Calculated properties

We ran r2SCAN meta-GGA on amorphous 61Ta2O5·30.5HfO2·8.5Al2O3 (remark: a learned potential made the glass) and found that its static dielectric constant is 15.4.

We ran r²SCAN with HSE06's shift on amorphous In48Sn26Ga13Zn13 oxide (remark: a learned potential made the glass) and found that its calculated Tauc gap is 2.17 eV and its refractive index at 633 nm is 2.089.

When amorphous 50SiO2·50TeO2 is calculated with r²SCAN with HSE06's shift (remark: a learned potential made the glass), the calculated Tauc gap is 3.65 eV and the refractive index at 633 nm is 1.846.

When a-Ge14Sb19Te36S31 is calculated with r²SCAN+rVV10 (remark: a learned potential made the glass), the density is 4.669 g/cm³, the Young's modulus is 19.4 GPa, the mean coordination is 2.56, the mean bond length is 2.569 Å and the formation energy is -0.104 eV/atom.

We ran r2SCAN meta-GGA on amorphous 46.4Al2O3·32.1La2O3·21.4ZrO2 (remark: a learned potential made the glass) and found that its static dielectric constant is 16.0.

When amorphous 52GeO2·30TiO2·18HfO2 is calculated with r2SCAN meta-GGA (remark: a learned potential made the glass), the static dielectric constant is 11.2.

We ran r²SCAN+rVV10 on amorphous Ti77Nb23 oxide (remark: a learned potential made the glass) and found that its density is 4.107 g/cm³, its Young's modulus is 104 GPa, its mean coordination of the cations is 5.71, its mean bond length is 1.949 Å and its formation energy is -3.18 eV/atom.

When amorphous 33.3Ta2O5·57.3SiO2·9.3TiO2 is calculated with r²SCAN with HSE06's shift (remark: a learned potential made the glass), the calculated Tauc gap is 4.78 eV and the refractive index at 633 nm is 1.850.